CaNa2Se2 [P-3m1]; RPA@r2SCAN; E_form -1.65 eV/atom
BiAl2IrO8 [Cmmm]; SevenNet-l3i5 (machine-learned potential); E_form -1.64 eV/atom
SrPt2AlGe [P4/nmm]; DFT-HSE06 (remark: doubtful: it includes the strain energy of another functional's geometry); E_form -0.98 eV/atom
W2CaSrO8 [I-4]; DFT-HSE06; E_form -2.67 eV/atom
SbPTe3 [C2/m]; rev-vdW-DF2; E_form 0.03 eV/atom
UPdGa [P-62m]; BEEF-vdW (remark: doubtful: it includes the strain energy of another functional's geometry); E_form -0.38 eV/atom
Cu3Nb [Pm-3m]; DFT-PBEsol; E_form 0.36 eV/atom
PbTa2O6 [P-31m]; DFT-r2SCAN; E_form -2.76 eV/atom
AlZn7Ca2 [P-4m2]; SevenNet-0 (machine-learned potential); E_form -0.27 eV/atom
Ti2MoSeTe5 [Cm]; r2SCAN+rVV10; E_form -0.59 eV/atom
Cs3InF6 [I4/mmm]; DFT-r2SCAN; E_form -2.93 eV/atom
MnCo7 [Fm-3m]; DFT-r2SCAN (remark: doubtful: it includes the strain energy of another functional's geometry); E_form -0.01 eV/atom
PbTl2BeTe4 [Fmm2]; DFT-r2SCAN; E_form -0.26 eV/atom
Hf2Ca3Te7 [I4/mmm]; SCAN (remark: doubtful: it includes the strain energy of another functional's geometry); E_form -0.96 eV/atom
GeH4 (germane) [I-43m]; MACE-MPA-0+D3(BJ) (machine-learned potential); E_form 0.03 eV/atom
Pd18W2MgLi3 [I4mm]; DFT-HSE06 (remark: doubtful: it includes the strain energy of another functional's geometry); E_form -0.31 eV/atom
PbCu7 [Fm-3m]; DFT-r2SCAN; E_form 0.20 eV/atom
K6H4ClF [C2/m]; DFT-r2SCAN; E_form -1.03 eV/atom
BaZnO2 (barium zincate) [P4/nmm]; DFT (LDA); E_form -2.56 eV/atom
CrTi2SiC4 [P3m1]; PET-OMat-S (machine-learned potential); E_form 0.00 eV/atom
KRbCd2Sb2Cl12 [C2]; PET-OMat-S (machine-learned potential); E_form -1.40 eV/atom
IrCuMo4WTa [Pmm2]; DFT-HSE06; E_form 0.05 eV/atom
CdGeP2 [P-4m2]; DFT-PBEsol; E_form -0.02 eV/atom; vs measured: CdGeP2 (I-42d): formation enthalpy -97.2 kJ/mol
Co3FeSc2 [R-3m]; DFT-PBEsol; E_form -0.36 eV/atom